We ran r²SCAN on YPd2In2 intermetallic (P2_1/m, No. 11) and found that its single-crystal elastic constant C44 is 40.7 GPa, its single-crystal elastic constant C55 is 26.3 GPa, its single-crystal elastic constant C66 is 32.7 GPa, its single-crystal elastic constant C15 is 7.8 GPa, its single-crystal elastic constant C25 is 4.6 GPa and its single-crystal elastic constant C35 is -1.8 GPa.

When Ba3Y2H2O5 (Imm2, No. 44) is calculated with r²SCAN, the single-crystal elastic constant C11 is 138 GPa, the single-crystal elastic constant C12 is 35.7 GPa, the single-crystal elastic constant C13 is 55.1 GPa, the single-crystal elastic constant C22 is 92.3 GPa, the single-crystal elastic constant C23 is 38.0 GPa and the single-crystal elastic constant C33 is 131 GPa.

We ran r²SCAN+U on BiMnO(AsO4) (P-1, No. 2) and found that its single-crystal elastic constant C11 is 109 GPa, its single-crystal elastic constant C12 is 37.7 GPa, its single-crystal elastic constant C13 is 42.2 GPa, its single-crystal elastic constant C22 is 112 GPa, its single-crystal elastic constant C23 is 42.7 GPa and its single-crystal elastic constant C33 is 127 GPa.

We ran r²SCAN on Sr2Zn(SeO3)3 (P-1, No. 2) and found that its single-crystal elastic constant C45 is -4.2 GPa, its single-crystal elastic constant C46 is -0.6 GPa and its single-crystal elastic constant C56 is -2.7 GPa.

When C24H24N4O4Si (P-1, No. 2) is calculated with r²SCAN+rVV10, the single-crystal elastic constant C44 is 9.4 GPa, the single-crystal elastic constant C55 is 6.8 GPa, the single-crystal elastic constant C66 is 3.5 GPa, the single-crystal elastic constant C14 is 0.5 GPa, the single-crystal elastic constant C15 is -1.2 GPa and the single-crystal elastic constant C16 is -1.6 GPa.

When C30H34Co2N4O8 (P-1, No. 2) is calculated with r²SCAN+rVV10, the single-crystal elastic constant C45 is -0.4 GPa, the single-crystal elastic constant C46 is 0.1 GPa and the single-crystal elastic constant C56 is 4.1 GPa.

We ran r²SCAN on Y2ZrPd3Al3 intermetallic (Amm2, No. 38) and found that its single-crystal elastic constant C44 is 43.1 GPa, its single-crystal elastic constant C55 is 49.3 GPa and its single-crystal elastic constant C66 is 66.5 GPa.

When InSiAs (Imm2, No. 44) is calculated with r²SCAN+rVV10, the single-crystal elastic constant C44 is 48.7 GPa, the single-crystal elastic constant C55 is 47.7 GPa and the single-crystal elastic constant C66 is 21.9 GPa.